Calculations on trigonal CaSn2Te3 (space group P-3m1, no. 164) with r2SCAN+rVV10 yield a shear modulus of elasticity of 27.6 GPa, a Young's modulus E of 68.6 GPa, a Poisson ratio (ν) of 0.24, a theoretical density of 5.67 g/cm³, a bulk modulus −V(∂P/∂V) of 44.5 GPa and an A_U of 1.9.
Calculations on Ca2CuNSe (space group P4/mmm) with r²SCAN yield a nearest-neighbour Cu–N distance of 1.88 Å, a nearest-neighbour Ca–N distance of 2.47 Å and a nearest-neighbour Ca–Se distance of 3.10 Å.
With r²SCAN, we obtain for tetragonal Sr2CrPt4Ga3 (space group P-4m2, no. 115) a magnitude of the Cr quadrupole coupling constant of 0.775 MHz and a highest Cr NQR frequency of 0.387 MHz.
Calculations on h-BN-type ZnO (space group P6_3/mmc, no. 194) with r²SCAN yield an elastic tensor component C11 of 232 GPa, an elastic tensor component C12 of 168 GPa, an elastic tensor component C13 of 118 GPa, an elastic tensor component C33 of 169 GPa and an elastic tensor component C44 of 63.2 GPa.
Calculations on InMoO4 (space group Cmmm) with r2SCAN+U yield a volume of 12.1 Å^3/atom.
Calculations on C2H6CdCl2N10 (space group P21/c) with r2SCAN + spin-orbit coupling yield a spin splitting ΔE_VB of 0.00 meV, a valence-band linear Rashba/Dresselhaus spin-splitting coefficient of 0.00 eV Å, a spin splitting Δ_CB of 0.00 meV and a conduction-band spin-splitting coefficient α of 0.00 eV Å.
With r2SCAN+rVV10, we obtain for orthorhombic BaAuScTe2Se (space group Cmcm, no. 63) a magnitude of the Sc quadrupole coupling constant of 9.26 MHz, a highest Sc NQR frequency of 1.95 MHz, a V_zz(Te) of 20.2 ×10²¹ V/m², an EFG asymmetry parameter η at the Te site of 0.27, a V_zz(Se) of -7.74 ×10²¹ V/m² and an EFG asymmetry parameter η at the Se site of 0.96.
Calculations on hexagonal Hf6MnGe2 (space group P-62m, no. 189) with r²SCAN yield an electronic density of states N(E_F) with SO coupling of 0.56 per eV per atom.
Calculations on rhombohedral Ba2Sr(BO3)2 (space group R-3m, no. 166) with r²SCAN yield a nearest-neighbour B–O distance of 1.38 Å, a nearest-neighbour Sr–O distance of 2.46 Å and a nearest-neighbour Ba–O distance of 2.83 Å.
Calculations on Na2GaPaS5 (space group Cmc21) with r2SCAN+rVV10 yield a 4s orbital population per Ga atom (occupied states) of 1.0, a gallium 4s band centre (filled states only, valence band top at zero) of -7.48 eV, a 4p orbital population per Ga atom (occupied states) of 1.7, a 6d orbital population per Pa atom (occupied states) of 2.7, a 5f orbital population per Pa atom (occupied states) of 1.6 and a protactinium 5f band centre (filled states only, valence band top at zero) of -1.64 eV.
With r²SCAN, we obtain for tetragonal Ti10CoAs5 (space group I422, no. 97) an average Bader charge of Ti of 1.05 e, an average Bader charge of Co of -1.55 e and an average Bader charge of As of -1.79 e.
Calculations on Ca2ZrSe4 (space group Pbam) with r2SCAN+rVV10 shifted to the HSE06 gap yield a calculated absorption edge offset above E_g of 0.40 eV, a direct optical absorption onset E_onset at 10 μm⁻¹ of 2.80 eV, a direct-transition absorption coefficient α(589 nm) of 3.8 per μm and an ideal PCE at 0.5 μm absorber thickness (direct transitions only) of 20.0 %.
With HSE06, we obtain for BaIn2Br6 (space group R3) a calculated lowest direct bandgap of 3.53 eV and a calculated band gap with SOC of 2.86 eV.
With r2SCAN+rVV10, we obtain for triclinic C28H18N6O10Zn2 (space group P-1, no. 2) a V_zz(Zn) of -5.80 ×10²¹ V/m², an EFG asymmetry parameter η at the Zn site of 0.36, a magnitude of the Zn quadrupole coupling constant of 17.1 MHz and a highest Zn NQR frequency of 5.01 MHz.
Calculations on tetragonal Ni2PdAl3 (space group P4/mmm, no. 123) with r²SCAN yield a ρλ along the worst axis of 9.90 ×10⁻¹⁶ Ω m².
Calculations on tetragonal Pd12Bi3Sb (space group P4/mmm, no. 123) with r²SCAN yield a Pd 4d PDOS at E_F (states/eV/Pd atom) of 0.72, a Bi 6s PDOS at E_F (states/eV/Bi atom) of 0.060, a Bi 6p PDOS at E_F (states/eV/Bi atom) of 1.13, a Sb 5s PDOS at E_F (states/eV/Sb atom) of 0.050 and a Sb 5p PDOS at E_F (states/eV/Sb atom) of 1.03.